{"compound": "NaAuBi", "space_group": "#216", "method": "the Boltzmann equation for a metal (on r²SCAN's electron-phonon coupling, with PBEsol's spin-orbit correction)", "300 K mean free path of conduction electrons [nm]": 6.18, "intrinsic (phonon-limited) resistivity ρe-ph at T = 300 K (r²SCAN plus SOC correction, if any) [μΩ·cm]": 29.88, "electrical resistivity of a square nanowire 8 nm wide at 300 K (r2SCAN, with any SOC correction) [μΩ·cm]": 42.3, "Drude momentum relaxation time of electrons at 300 K in r2SCAN, with any spin-orbit coupling correction included [fs]": 9.4, "resistivity anisotropy ρ_max/ρ_min (r2SCAN, with any spin-orbit correction)": 1.00, "phonon-limited resistivity at 300 K along the most conductive direction (r2SCAN, with any spin-orbit correction) [μΩ·cm]": 29.88}